With r2SCAN, we obtain for an In atom (bonded to 6 O; 3.58 Å from the defect) at an O vacancy with one H 3.0 Å away (charge -1; as H on metal; the missing O was bonded to 1 In, 1 Ga and 1 Zn; the metals nearest to the vacant site are Zn at 1.6 Å, In at 2.0 Å, Ga at 2.5 Å, Zn at 3.1 Å and Zn at 3.5 Å) in InGaZnO₄ quenched into the amorphous state at 270 K ps⁻¹ (remark: such values missed their lab check, which had only other elements; a learned potential made the glass; it may ionize in a larger cell; metals trap two of the electrons, and in HSE06 such forms are almost never as stable as charge +1; includes a lasting rearrangement of the glass) a quadrupole coupling C_Q of ¹¹⁵In of 314 MHz and a field-gradient asymmetry η of 0.35.
With r2SCAN, we obtain for an In atom (bonded to 5 O; 3.83 Å from the defect) at interstitial H (charge -1; as H on metal; nearest metals Ga at 1.6 Å, In at 2.9 Å, In at 3.1 Å, Zn at 3.2 Å and In at 3.3 Å) in amorphous In-Ga-Zn-O (In:Ga:Zn = 10:1:1) (remark: such values missed their lab check, which had only other elements; a learned potential made the glass; the structure isn't a minimum in HSE06; usually not the lowest form at this charge; the sign means little, as η is near 1) a quadrupole coupling C_Q of ¹¹⁵In of -91 MHz and a field-gradient asymmetry η of 0.92.
Calculations on an In atom (bonded to 5 O; to 6 O without the defect; 2.49 Å from the defect) at an O vacancy with one H 2.5 Å away (charge -1; as H on metal; the missing O was bonded to 2 In and 2 Zn; the metals nearest to the vacant site are In at 1.6 Å, In at 1.9 Å, In at 2.5 Å, Zn at 2.5 Å and Zn at 2.8 Å) in amorphous In-Ga-Zn-O (In:Ga:Zn = 5:1:6) with LAK on r²SCAN geometries (remark: such values missed their lab check, which had only other elements; a learned potential made the glass; it may ionize in a larger cell; metals trap two of the electrons, and in HSE06 such forms are almost never as stable as charge +1; includes a lasting rearrangement of the glass; the sign means little, as η is near 1) yield a quadrupole coupling C_Q of ¹¹⁵In of 134 MHz.
With r²SCAN with semicore states, we obtain for an In atom (bonded to 5 O at 2.08 to 2.25 Å) in amorphous In-Zn oxide (In:Zn = 2:1) (defect-free, quenched sample 6) (remark: such values missed their lab check, which had only other elements; a learned potential made the glass; the sign means little, as η is near 1) a quadrupole coupling C_Q of ¹¹⁵In of 241 MHz.
With HSE06 on r²SCAN geometries, we obtain for an In atom (bonded to 4 O and 1 H; to 5 O without the defect; 1.99 Å from the defect) at interstitial H (charge -1; as H on metal; nearest metals Zn at 1.7 Å, In at 2.0 Å, Ga at 3.0 Å, In at 3.3 Å and Zn at 3.4 Å) in amorphous In-Ga-Zn-O (In:Ga:Zn = 3:2:1) (remark: such values missed their lab check, which had only other elements; a learned potential made the glass; usually not the lowest form at this charge; includes a lasting rearrangement of the glass) a quadrupole coupling C_Q of ¹¹⁵In of 226 MHz.
With LAK on r²SCAN geometries, we obtain for an In atom (bonded to 5 O at 2.09 to 2.25 Å) in a-InZnO (In:Zn = 5:1) (defect-free, melt-quenched sample 6) (remark: such values missed their lab check, which had only other elements; a learned potential made the glass) a quadrupole coupling C_Q of ¹¹⁵In of 246 MHz.
With LAK on r²SCAN geometries, we obtain for an In atom (bonded to 5 O; 3.29 Å from the defect) at an O vacancy holding one H (charge +1; as H on metal; the missing O was bonded to 2 Ga; nearest metals Ga at 1.8 Å, Ga at 2.0 Å, Ga at 2.7 Å, In at 3.3 Å and In at 3.6 Å) in a-InGaO (In:Ga = 1:2) (remark: such values missed their lab check, which had only other elements; a learned potential made the glass) a quadrupole coupling C_Q of ¹¹⁵In of 251 MHz.
Calculations on an In atom (bonded to 5 O at 2.08 to 2.16 Å) in a-InGaO (In:Ga = 2:1) (defect-free, melt-quenched sample 5) with r²SCAN with semicore states (remark: such values missed their lab check, which had only other elements; a learned potential made the glass) yield a quadrupole coupling C_Q of ¹¹⁵In of -75 MHz.
Calculations on an In atom (bonded to 6 O at 2.05 to 2.40 Å) in amorphous In-Ga-Zn oxide (In:Ga:Zn = 3:1:1) (defect-free, quenched sample 6) with LAK on r²SCAN geometries (remark: such values missed their lab check, which had only other elements; a learned potential made the glass) yield a quadrupole coupling C_Q of ¹¹⁵In of -205 MHz.
Calculations on an In atom (bonded to 5 O; to 6 O without the defect; 2.25 Å from the defect) at an O vacancy (charge 0; the missing O was bonded to 4 In; nearest metals In at 1.7 Å, In at 2.2 Å, In at 2.3 Å, In at 2.6 Å and In at 3.8 Å) in In₂O₃ in the amorphous state with r2SCAN (remark: such values missed their lab check, which had only other elements; a learned potential made the glass; it may ionize in a larger cell; includes a lasting rearrangement of the glass) yield a quadrupole coupling C_Q of ¹¹⁵In of -255 MHz and a field-gradient asymmetry η of 0.46.
With LAK on r²SCAN geometries, we obtain for an In atom (bonded to 6 O at 2.06 to 2.37 Å) in amorphous In-Ga-Zn-O (In:Ga:Zn = 2:3:1) (defect-free, melt-quenched sample 3) (remark: such values missed their lab check, which had only other elements; a learned potential made the glass; the sign means little, as η is near 1) a quadrupole coupling C_Q of ¹¹⁵In of -207 MHz.
With LAK on r²SCAN geometries, we obtain for an In atom (bonded to 5 O; 2.01 Å from the defect) at an O vacancy with one H 4.0 Å away (charge -1; as H on metal; the missing O was bonded to 4 In; the metals nearest to the vacant site are In at 1.7 Å, In at 1.9 Å, In at 2.0 Å, Zn at 3.7 Å and Ga at 3.8 Å) in amorphous In-Ga-Zn-O (In:Ga:Zn = 4:1:1) (remark: such values missed their lab check, which had only other elements; a learned potential made the glass; metals trap two of the electrons, and in HSE06 such forms are almost never as stable as charge +1) a quadrupole coupling C_Q of ¹¹⁵In of 165 MHz.
With LAK on r²SCAN geometries, we obtain for an In atom (bonded to 4 O and 1 H; to 5 O without the defect; 1.92 Å from the defect) at an O vacancy with one H 3.6 Å away (charge -1; as H on metal; the missing O was bonded to 1 In and 3 Zn; the metals nearest to the vacant site are In at 2.0 Å, Zn at 2.1 Å, In at 2.4 Å, In at 2.6 Å and Zn at 3.1 Å) in a-InZnO (In:Zn = 1:1) (remark: such values missed their lab check, which had only other elements; a learned potential made the glass; it may ionize in a larger cell; metals trap two of the electrons, and in HSE06 such forms are almost never as stable as charge +1) a quadrupole coupling C_Q of ¹¹⁵In of 144 MHz.
With r2SCAN, we obtain for an In atom (bonded to 5 O; 3.92 Å from the defect) at interstitial H (charge +1; as a hydroxyl; nearest metals Zn at 2.4 Å, Ga at 2.4 Å, In at 2.4 Å, Zn at 2.6 Å and In at 2.7 Å) in amorphous In-Ga-Zn-O (In:Ga:Zn = 2:1:3) (remark: such values missed their lab check, which had only other elements; a learned potential made the glass; includes a lasting rearrangement of the glass) a quadrupole coupling C_Q of ¹¹⁵In of -202 MHz and a field-gradient asymmetry η of 0.59.
Calculations on an In atom (bonded to 5 O at 2.12 to 2.26 Å) in a-InGaO (In:Ga = 1:1) (defect-free, melt-quenched sample 5) with LAK on r²SCAN geometries (remark: such values missed their lab check, which had only other elements; a learned potential made the glass; the sign means little, as η is near 1) yield a quadrupole coupling C_Q of ¹¹⁵In of -242 MHz.
With r2SCAN, we obtain for an In atom (bonded to 6 O; to 7 O without the defect; 2.44 Å from the defect) at an O vacancy (charge +2; the missing O was bonded to 3 In and 1 Zn; nearest metals In at 2.2 Å, In at 2.4 Å, In at 2.4 Å, Zn at 2.9 Å and Ga at 3.5 Å) in amorphous In-Ga-Zn-O (In:Ga:Zn = 2:1:1) (remark: such values missed their lab check, which had only other elements; a learned potential made the glass; includes a lasting rearrangement of the glass) a quadrupole coupling C_Q of ¹¹⁵In of -177 MHz and a field-gradient asymmetry η of 0.67.